1. Ba2NbS2Se2 in I4/mmm: TPSS mean atomic volume 27.4 Å3/atom
2. AlMoNiTi in F-43m, no. 216: PET-OMat-S (machine-learned potential) modulus of rigidity (Hill average) 51.28 GPa, Hill Young's modulus EH 138.6 GPa, elastic constant C11 208.8 GPa, elastic constant C12 127.9 GPa, elastic constant C44 60.12 GPa, Poisson's ratio (Voigt–Reuss–Hill average) 0.351
3. HfPtSe6Sn in R3, no. 146, under 4.5 GPa: optB88-vdW theoretical minimum direct band gap 0.829 eV
4. GeSi4Sn in Cm, no. 8: HSE (remark: doubtful) electron band mass 0.25 m0